Computed values

Task: estimate the DFT-HSE06 result for Pb_Sn (site 2 of 2) in MgSn4Te5 in C2/m (1 in 12) (remark: doubtful: it includes the strain energy of another functional's geometry).
Answer: ΔE_sub -0.43 eV